formula & symmetry & case & method & result \\
\hline
AcH₂I & P-3m1 & O substituting for H & the study of a defect in DD-RSH-CAM (with r2SCAN+rVV10's lattice and size correction) & donor ionisation energy E_C − E_D calculated with DD-RSH-CAM 2.08 eV; DD-RSH-CAM acceptor transition level of the defect relative to the valence band maximum 2.16 eV; deepest defect level from the nearest band edge (DD-RSH-CAM) 2.08 eV \\
BiSc₄Te₃ & P-6m2 & - & r2SCAN+rVV10 & net magnetization 0.0 Bohr magnetons per atom \\
TiGeSi & C2/c & interstitial O atom & DFT (LDA) & binding energy of a single interstitial O atom 1.76 eV; ΔV on adding one O atom 8.0 Å3; ΔM_tot of the cell on adding one O atom 0.00 μ_B \\
In₂Se₃ & P-3m1 & - & r2SCAN+rVV10 & vacuum level difference across the freestanding monolayer 0.00 eV \\